Computed values

the study of a defect (r2SCAN, along one configuration coordinate) predicts that substitutional Cd on the Si site in α-Si3N4 has a defect luminescence FWHM at 300 K of 0.64 eV and a defect Huang-Rhys factor S of 7.8.

DFT-r2SCAN gives CsCu3S2 in C2/m a total magnetic moment per atom of 0.00 Bohr magnetons per atom.

a search for surface states (r2SCAN) gives double perovskite Sr2YSbO6 (remark: may differ on a face or cut of like energy) a theoretical band gap narrowing due to unoccupied surface states of 1.46 eV, a theoretical intrusion of filled surface bands into the bulk gap of 0.61 eV and a theoretical total in-gap energy width of surface states of 2.07 eV.

r2SCAN+rVV10 gives Ba2MgBr6(1 0 -2) surface in P2_1/c, #14 an E_surf of 0.26 J/m^2.